| Crystal | Space group | Case | Functional | Calculated band gap Eg [eV] |
|---|---|---|---|---|
| CaNi2Cu4 | I4/mmm | - | HISS | 0.00 |
| Pb₃SSe₂(010) | No. 11 | film thickness 8.5 Å | r2SCAN+rVV10 | 1.48 |
| InRhF₆ | No. 12 | nanosheet, 3 layers thick | HSE06+D3 | 3.95 |
| Nb4NiPt3 | Fmm2 | - | SG4 | 0.00 |
| Sc6MgZnO2 | Fm-3m | - | HSE06 hybrid DFT | 0.00 |
| K₂HSBr(010) | No. 11 | film thickness 14.4 Å | HSE06 hybrid DFT | 4.10 |
| Fe₄Al₃ | No. 139 | - | rev-vdW-DF2 | 0.00 |
| KAuSe(010) | No. 63 | film thickness 8.1 Å | HSE06 hybrid DFT | 2.87 |
| CaIr₂RhAl₄(101̄0) | No. 166 | film thickness 6.1 Å | HSE06 hybrid DFT | 0.00 |
| V3Te2 | I4/mmm | sheet, 1 layer | r2SCAN+rVV10 | 0.00 |
| LaRh₂P₂(100) | No. 139 | film thickness 6.2 Å | DFT (PBEsol) | 0.00 |
| Ti₃TaMo₈ | No. 71 | - | HSE06 hybrid DFT | 0.00 |